DFT results

Calculations on HfTiTe6 (No. 6) with DFT-HSE06 yield a theoretical band-gap energy of 0.00 eV.

With PBEsol+SOC, we obtain for BaCoIrAs2 (No. 22) a theoretical band-gap energy of 0.00 eV.

Calculations on Cd4SSe2Te (Amm2) with LC-ωPBE yield a theoretical band-gap energy of 5.84 eV.

Calculations on WPtNi2 (I-4m2) with HISS yield a theoretical band-gap energy of 0.00 eV.